crystal, space group, method, result
Fe2NiPt5, Pbam, DFT-r2SCAN, μ0M 1.03 T; spin polarisation P(EF) -37 %
Zr4In5Al2, P2/m, DFT-r2SCAN, μ0M 0.012 T; spin polarisation P(EF) 11 %
V3O5F, "P21, monoclinic", r2SCAN+U, μ0M 0.51 T; spin polarisation P(EF) 100 %
IrNi14Cr, "Amm2, orthorhombic", DFT-r2SCAN, μ0M 0.84 T; spin polarisation P(EF) -57 %
Am2ThO6, "P-3m1, trigonal", DFT-r2SCAN, μ0M 0.95 T; spin polarisation P(EF) 100 %
Mo9Tl2S11, "R-3, rhombohedral", DFT-r2SCAN, μ0M 0.031 T; spin polarisation P(EF) -25 %
BaCuSe2O6, "P21/c, monoclinic", DFT-r2SCAN, μ0M 0.074 T
K2Eu(CO3)2, R-3m, DFT-r2SCAN, μ0M 0.50 T